{"formula": "SiMe3(NHSiMe3) adsorbed on hydroxylated hexagonal La2O3(0001), with 10.0 OH per nm²", "case": "0.83 intact molecules per nm²", "xc": "r2SCAN+rVV10", "remark": "one of several forms of this termination; the surface is metastable, as it has a lower form; a bond of the surface opens", "min. d(H–La), adsorbate H to surface La [angstrom]": 2.99, "shortest hydrogen bond donated by the adsorbate's N-H group, H···O distance [angstrom]": 1.83, "largest change in N–H bond distance upon adsorption [angstrom]": 0.029}